Mg3RhCu2In3 intermetallic in P-62m was studied in r2SCAN meta-GGA, where its volume equals 18 Å^3/atom.
La2RhAl4Ge2 (lanthanum rhodium aluminum germanide) in I4/mmm was studied in r2SCAN meta-GGA, where its cell length a equals 4.304 Å, its length of lattice vector c equals 20.29 Å, its theoretical density equals 5.600 g/cm3, its average distance from each atom to its closest neighbor equals 2.719 Å and its closest atom–atom distance equals 2.525 Å.
La2Si2O7 in P4_32_12 was studied in r2SCAN meta-GGA, where its formation energy from the elements equals -3.4 eV atom⁻¹.
Within r2SCAN meta-GGA, Mo4As5P in Cm is found to have a theoretical band gap E_g of 0.0 eV.
The (11-20) surface plane of Mg2Au4AgAl intermetallic in R-3m (4.5 Å film) was studied in PET-MAD-S 1.6 (machine-learned potential), where its surface energy equals 0.9 J/m2.
Within optB86b-vdW, a neutral interstitial Cu atom in SrZn2F6 (strontium zinc fluoride) in C2/m (36-atom cell, from the pure elements) (remark: doubtful: it includes the strain energy of another functional's geometry) is found to have a formation enthalpy of 3.4 eV.
Within r2SCAN meta-GGA, a neutral O vacancy in ZnO (zinc oxide) in Pbca (32-atom cell, Zn-rich) is found to have a formation enthalpy of 0.9 eV.
Within PBEsol+DMFT, the neutral Ba self-interstitial in BaFeO6I in P312 (27-atom cell) (remark: not the ground state) is found to have a largest long-lived d-shell local moment in the paramagnetic state of 4.767 Bohr magnetons and a largest unscreened (instantaneous) d-shell local moment of 4.790 Bohr magnetons.
Within r²SCAN+D3(BJ), Ta incorporated on the Bi sublattice (site 1 of 3) in nevskite (BiSe) in P-3m1 (1 in 18) is found to have an energy of substitution of 0.5 eV.
Within HISS, a neutral Ag vacancy in Sr5Pd2Ag intermetallic in Fmmm (32-atom cell) is found to have an average DOS within approximately ±0.4 eV of the Fermi level of 0.510 states/eV per atom.
Within MACE-MPA-0+D3(BJ) (machine-learned potential), In2Ga2AlP4Sb in Pm is found to have a formation energy from the elements of -0.2 eV atom⁻¹.
Bi2OSF2 in Pmc2_1 was studied in SevenNet-0+D3(BJ) (machine-learned potential), where its formation energy from the elements equals -1.6 eV atom⁻¹.
A neutral In antisite on the Te site in InGa3TeSe3 in P3m1 (32-atom cell) was studied in r²SCAN+D3(BJ), where its mean outward displacement of first-shell atoms from the defect site equals -0.110 Å and its greatest distance moved by any host atom equals 0.112 Å.
Within r²SCAN+D3(BJ), Cl incorporated on the S sublattice (site 4 of 5) in Sn4S5Te3 in P3m1 (1 in 15) is found to have a cell length a of 3.837 Å, a length of lattice vector c of 24.98 Å, a mean dopant-site bond length (CN = 3) of 2.813 Å and a relative change in volume per atom of 1.196 %.
Within BEEF-vdW, Bi incorporated on the W sublattice in sanmartinite (ZnWO4) (1 in 8) is found to have a total spin moment per cell of 0.999 Bohr magnetons and a maximum local spin moment of 0.109 Bohr magnetons.
Within r2SCAN meta-GGA, a neutral Al antisite on the Sc site (8-fold site) in Sc3Cu2Al intermetallic in P4/mmm (24-atom cell) is found to have an average DOS within approximately ±0.4 eV of the Fermi level of 0.618 states/eV per atom.
The (100) surface of Nb8Ni in I4/mmm (14.3 Å film) was studied in DFT (PBEsol), where its average DOS within approximately ±0.2 eV of the Fermi level equals 1.130 states/eV per atom.
Within HISS, LaTeO4F in C2/m (remark: doubtful) is found to have a harmonic mean of the directional hole effective masses of 4.245 mₑ.
Within DFT (PBEsol), TiHf2NbO8 (titanium hafnium niobium oxide) in Cmmm is found to have a magnetization M of 0.1 μ_B/atom.
The (11-20) surface plane of LiLuTe2 (lithium lutetium telluride) in P-3m1 (8.4 Å film) was studied in HSE06 hybrid DFT, where its surface energy equals 0.5 J/m2.
Within HISS+SOC, the (100) surface plane of LuAu3 intermetallic in Pmmn (7.4 Å film) (remark: doubtful) is found to have an average DOS within approximately ±0.2 eV of the Fermi level of 0.327 states/eV per atom.
Li2ScRhO4 (lithium scandium rhodium oxide) in P2/m was studied in DFT (PBEsol), where its cell length a equals 4.995 Å, its b lattice parameter equals 3.072 Å and its length of lattice vector c equals 5.209 Å.
The (110) surface plane of Hf2Pt3Pd intermetallic in P4mm (7.2 Å film) was studied in PET-MAD-S 1.6 (machine-learned potential), where its surface energy equals 1.5 J/m2.
A (110) surface slab of CaScAu4 intermetallic (about 10 Å thick) was studied in DFT (PBEsol), where its cell length a equals 5.065 Å, its b lattice parameter equals 8.921 Å, its average distance from each atom to its closest neighbor equals 2.846 Å and its distance between the outermost atomic planes equals 8.277 Å.